When Ca2ScPt4Al3 (P-4m2) is calculated with DFT-r2SCAN, the length of lattice vector a is 4.255 Å and the lattice parameter c is 10.76 Å. When a (001) slab of Mn2S4V (C2/m) (15.6 Å thick layer) is calculated with DFT-PBEsol, the DOS near EF (about ±0.2 eV) is 0.748 states/eV per atom, the electron spin polarization in an energy window around EF is -20.62 % and the largest local magnetic moment (spin contribution) is 2.592 μB. When Au_Zn in As4In2SnZn (I-42m) (on 1 of 4 sublattice sites) is calculated with OFR2, the calculated occupied-unoccupied gap is 0.000 eV. When LaMgZn (P-62m) is calculated with DFT-r2SCAN, the length of lattice vector a is 7.461 Å, the lattice parameter c is 4.715 Å, the calculated density is 5.010 g cm⁻³, the mean distance to the closest neighbouring atom is 2.991 Å and the min. internuclear distance is 2.915 Å. We ran DFT-HSE06 on WMo3Se7Te (Pm) and found that its calculated maximum gap around the Fermi energy is 1.311 eV and its calculated occupied-unoccupied gap is 1.311 eV. We ran SevenNet-l3i5 (machine-learned potential) on a (0001) slab of Eu (P63/mmc) (12.2 Å thick layer) and found that its E_surf is 0.22 J/m^2. We ran MACE-MPA-0 (machine-learned potential) on Ga3Ge2Mg3Pt (P-62m) and found that its V/N is 18.2 Å³/atom. We ran MACE-MPA-0 (machine-learned potential) on Pb4Se2SnTe3 (I4mm) and found that its V/N is 33.0 Å³/atom. We ran DFT-HSE06 on O_i[0] in Mn2O6Ti (P-31m) (pure-element reservoirs, 27-atom supercell) (remark: not the ground state; doubtful: it includes the strain energy of another functional's geometry) and found that its ΔEf is 3.71 eV. We ran DFT-HSE06 on C_i[0] in LaN2Zr (R-3m) (calculated in a cell of 28 atoms) and found that its DOS near EF (about ±0.4 eV) is 0.206 states/eV per atom. We ran DFT-r2SCAN on a (100) slab of Co2NiPd (I-4m2) (3.6 Å thick layer) and found that its workfunction is 4.77 eV. When Bi2In (P6/mmm) is calculated with DFT (LDA), the V/N is 29.5 Å³/atom. When a (11-20) slab of C2NbTa (R3m) (4.6 Å thick layer) is calculated with N12, the workfunction is 3.58 eV. We ran DFT-r2SCAN on V_Mg[0] (site 1 of 2) in CdMg4O6Zn (C2/m) (pure-element reservoirs, 24-atom supercell) and found that its ΔEf is 8.44 eV. When Rh_Ni in NiO (R-3m) (on 1 of 14 sublattice sites) is calculated with DFT-PBEsol, the net spin magnetisation per cell is 1 μB and the largest local magnetic moment (spin contribution) is 1.311 μB. We ran DFT-PBEsol on CaSn2SrTe4 (P2/m) and found that its V/N is 32.8 Å³/atom. We ran DFT-r2SCAN on P_As (4-fold site) in As2IrLaRh (Cmme) (on 1 of 12 sublattice sites) and found that its ΔE_sub is -0.67 eV. We ran r2SCAN+SOC on the (110) surface of ZrRuRhGa (F-43m) (8.8 Å film) and found that its workfunction is 4.15 eV. We ran r2SCAN+D3(BJ)-ATM on V_Se[0] (site 1 of 2) in S3SeZn4 (Cm) (pure-element reservoirs, 32-atom supercell) (remark: doubtful: it includes the strain energy of another functional's geometry) and found that its ΔEf is 3.98 eV. When CoLaPdSb2 (P4/nmm) is calculated with DFT (LDA) (remark: doubtful: it includes the strain energy of another functional's geometry), the E_form is -0.80 eV per atom. When Br4Cl2Cs2LaNa (I4/mmm) is calculated with DFT-PBEsol, the E_form is -2.05 eV per atom. When the (100) surface of Pb3CdS4 (Imm2) (8.1 Å film) is calculated with optB88-vdW, the EA is 3.48 eV. When a (11-20) slab of FeV2 (P-3m1) (8.1 Å thick layer) is calculated with HISS, the DOS near EF (about ±0.2 eV) is 0.446 states/eV per atom. When a two-dimensional structure of Hf2S4Se2Zr (C2) (1L) is calculated with r2SCAN+D3(BJ), the cleaving energy is 0.32 J/m^2.